Calculated properties

O vacancy close to the GaN(1-100)/SiO2 interface, 0.7 Å into the amorphous SiO2 from interface 2, at a site bonded to 1 Ga + 1 Si, Fermi level at the VBM of GaN, against O2 molecules / HISS (remark: one site in one model; not checked against measurements) / formation energy (q = 0): 4.56 eV
elementary step CH2NCH2* → CH2NCH* + H* at the Ni/Si-terminated (111) surface of NiSi / rev-vdW-DF2 (remark: this method missed its lab check) / E_a from the adsorbed reactant: 1.24 eV